crystal; system; functional; remark; result
low-density a-InGaZnO4 model with ρ = 5.53 g·cm⁻³; "Zn atom (bonded to 4 O; 3.70 Å from the defect) at an O vacancy (charge +2; the missing O was bonded to 2 In and 1 Zn; nearest metals Zn at 2.8 Å, In at 2.9 Å, Zn at 3.2 Å, In at 3.3 Å and Ga at 3.6 Å)"; r2SCAN; "such values missed their lab check; a learned potential made the glass"; "⁶⁷Zn C_Q 11.4 MHz; ηQ 0.72"
amorphous In-Ga-Zn oxide (In:Ga:Zn = 1:3:6); Zn atom (bonded to 4 O at 1.94 to 2.05 Å), defect-free, quenched sample 4; HSE06 on r²SCAN geometries; "such values missed their lab check; a learned potential made the glass"; ⁶⁷Zn C_Q 17.5 MHz
amorphous InGaZnO_x (In/Ga/Zn molar ratio 1/1/4); "Zn atom (bonded to 4 O; 3.74 Å from the defect) at an O vacancy holding one H (charge -1; as H on metal; the missing O was bonded to 1 Ga and 2 Zn; nearest metals Zn at 1.6 Å, Zn at 1.7 Å, Zn at 2.1 Å, Zn at 2.2 Å and Zn at 3.3 Å)"; LAK on r²SCAN geometries; "such values missed their lab check; a learned potential made the glass; it may ionize in a larger cell; metals trap two of the electrons, and in HSE06 such forms are almost never as stable as charge +1; includes a lasting rearrangement of the glass"; ⁶⁷Zn C_Q -22.5 MHz
amorphous In-Zn mixed oxide with a molar In-to-Zn ratio of 1:3; "Zn atom (bonded to 5 O; 3.70 Å from the defect) at an O vacancy holding one H (charge -1; as H on metal; the missing O was bonded to 1 In and 3 Zn; nearest metals Zn at 1.5 Å, Zn at 1.7 Å, Zn at 1.8 Å, Zn at 2.6 Å and Zn at 2.9 Å)"; LAK on r²SCAN geometries; "such values missed their lab check; a learned potential made the glass; metals trap two of the electrons, and in HSE06 such forms are almost never as stable as charge +1"; ⁶⁷Zn C_Q 18.4 MHz